N_O with added F near the a-Al2O3/a-InGaZnO4 interface (0.2 Å deep in a-InGaZnO4, measured from interface 1) was studied in HSE06 hybrid DFT (remark: one site in one model; one charge is only metastable; the glass itself may hold the carrier; includes a wider rearrangement of the stack; this method missed its lab check), where its Fermi level above the amorphous InGaZnO4 VBM at which charge states +1 and 0 have equal formation energy equals 3.00 eV and its Fermi level above the amorphous InGaZnO4 VBM at which charge states +1 and -2 have equal formation energy equals 2.67 eV.

Within HSE06 hybrid DFT, an O vacancy with added H near the interface of amorphous SiO2 on amorphous InGaZnO4 (model 2) (1.7 Å into the amorphous SiO2 from interface 1) (remark: one site in one model; the passivant doesn't stay bonded at the defect; includes a wider rearrangement of the stack; an unsure charge correction; its depth differs with its charge; this method missed its lab check) is found to have a Fermi level above the amorphous InGaZnO4 VBM at which charge states +3 and -1 have equal formation energy of 2.54 eV.

an O vacancy near the interface of amorphous HfO2 on amorphous InGaZnO4 (0.7 Å into the amorphous HfO2 from interface 2, at a site bonded to 2 Hf + 1 Zn) was studied in HSE06 hybrid DFT (remark: one site in one model; one charge is only metastable; a lower structure may be missing; this method missed its lab check), where its Fermi level above the amorphous InGaZnO4 VBM at which charge states +2 and 0 have equal formation energy equals 3.64 eV, its E_C − E_t (+2/0, a-InGaZnO4) equals -1.02 eV, its Fermi level above the amorphous HfO2 VBM at which charge states +2 and 0 have equal formation energy equals 3.13 eV and its E_C − E_t (+2/0, a-HfO2) equals 2.42 eV.